[r2SCAN+rVV10] amorphous Si3N4 slab bearing 4.3 NH2 and 4.3 NH per square nanometer of surface, gain peak (mostly the bend of NH bonded to two Si) in the infrared difference spectrum (after less before, reacting groups only, field normal to the surface, 20 cm-1 line width) of the step N-H* + Hf(NMe2)4 → N-Hf(NMe2)3* + HNMe2, 1.2 nm² supercell (remark: such values missed their lab check in r2SCAN+rVV10; one small patch, and a learned potential made the glass; the product may have lower forms): band position (harmonic approximation) = 1097 cm^-1
[HSE06 at r2SCAN's lattice] zinc-blende AlAs (F-43m), O on As's site next to a vacancy of Al, charge 0, C3v symmetry, local vibrational mode: the highest of 5, 2-fold degenerate (remark: the ground state's spin is unsure): harmonic mode frequency ω (64-site supercell, Brillouin zone sampled at one point) = 480 cm^-1